DFT results

barium palladium arsenide BaPdAs₂ [Cmcm], same cell size and shape as BaPdSb₂; optPBE-vdW; DOS near EF (about ±0.2 eV): 0.508 states/eV per atom
TiZrGeSe₆ [R3]; DFT (LDA); DOS near EF (about ±0.2 eV): 0.425 states/eV per atom
intermetallic CoNi₃Cu₂Sn₂ [Fmmm]; hybrid DFT (HSE06); DOS near EF (about ±0.2 eV): 0.259 states/eV per atom
intermetallic Ta₅Pd [Cmmm]; DFT (LDA); DOS near EF (about ±0.2 eV): 0.822 states/eV per atom
intermetallic Fe₂Pt [Fd-3m]; DFT (r2SCAN); DOS near EF (about ±0.2 eV): 0.451 states/eV per atom; spin polarisation near the Fermi level: -50.92 %; maximum local spin moment: 2.912 Bohr magnetons
ordered IrGa₀.₅Al₀.₅ [P4/mmm], same cell size and shape as Co₂GaAl; r2SCAN+rVV10; DOS near EF (about ±0.2 eV): 0.202 states/eV per atom; average Fermi velocity: 4.279 10⁵ m/s
intermetallic V₃Mo₃Sn₂ [R32]; DFT (r2SCAN); DOS near EF (about ±0.2 eV): 0.457 states/eV per atom
WRe₂S₅Te [P3m1]; r2SCAN+rVV10; DOS near EF (about ±0.2 eV): 0.407 states/eV per atom; spin polarisation near the Fermi level: 23.44 %; maximum local spin moment: 0.773 Bohr magnetons
Mo4Si2CN [P-3m1]; r2SCAN-L; DOS near EF (about ±0.2 eV): 0.822 states/eV per atom
chromium tin germanide Cr₃SnGe₂ [P6/mmm]; DFT (PBEsol); DOS near EF (about ±0.2 eV): 0.900 states/eV per atom; Voigt–Reuss–Hill shear modulus: 92.84 GPa; aggregate Young's modulus Y (VRH): 233.8 GPa; elastic tensor component C11: 307.8 GPa; elastic tensor component C12: 116.2 GPa; elastic tensor component C13: 80.40 GPa
Ti₂SiSb₃ [P-4m2]; DFT (r2SCAN); DOS near EF (about ±0.2 eV): 0.355 states/eV per atom; Drude plasma energy ħω_p averaged over directions: 2.909 eV; Drude plasma frequency for light polarized in the basal plane: 3.410 eV; free-carrier plasma energy in the c direction: 1.458 eV; orientation-averaged ρλ product: 25.99 10⁻¹⁶ Ω m²; (ρλ)_ab: 18.95 10⁻¹⁶ Ω m²
BaRu₂AsP [I4mm]; SOGGA; DOS near EF (about ±0.2 eV): 0.335 states/eV per atom